According to r²SCAN, GaMoMn<sub>2</sub> (I4/mmm, no. 139) has a formation energy of -0.1 eV per atom. At the r²SCAN level, LuKP<sub>2</sub>S<sub>6</sub> (P-1, no. 2) shows a formation energy of -1.1 eV per atom. At the r²SCAN level, Be<sub>3</sub>Co<sub>4</sub>Si (I4/mmm, no. 139) shows a formation energy of -0.4 eV per atom. According to r²SCAN+rVV10, EuBa<sub>2</sub>O<sub>3</sub> (P-3m1, no. 164) has a formation energy of -2.9 eV per atom. According to r²SCAN, PuBa<sub>2</sub>NaO<sub>6</sub> (Fm-3m, no. 225) has a formation energy of -2.8 eV per atom. According to r²SCAN+U, Cs3Co2O5 (C2/m) has a formation energy of -1.4 eV per atom. According to r²SCAN+U, Cr<sub>2</sub>Fe<sub>4</sub>Ba<sub>2</sub>O<sub>11</sub> (C2, no. 5) has a formation energy of -2.2 eV per atom. According to PBE, beta-W has a formation energy of 0.1 eV per atom. According to r²SCAN, MoEuO<sub>3</sub>N (Cc, no. 9) has a formation energy of -2.2 eV per atom. At the r²SCAN+U level, Mn<sub>3</sub>Li<sub>5</sub>O<sub>8</sub> (P1, no. 1) shows a formation energy of -2.2 eV per atom. At the r²SCAN+rVV10 level, AgCsF<sub>5</sub> (Ima2, no. 46) shows a formation energy of -1.6 eV per atom. According to PBE, BaFeCu2As2 (Cmcm) has a formation energy of -0.4 eV per atom. According to r²SCAN, OsPS (P2<sub>1</sub>/c, no. 14) has a formation energy of -0.5 eV per atom. According to r²SCAN, W<sub>5</sub>Ta<sub>4</sub>Na<sub>2</sub>H<sub>11</sub> (I4mm, no. 107) has a formation energy of -0.1 eV per atom. According to r²SCAN, BeLiAs (R3m, no. 160) has a formation energy of -0.5 eV per atom. At the PBE level, HfTa4C5 (I4/m) shows a formation energy of -0.7 eV per atom.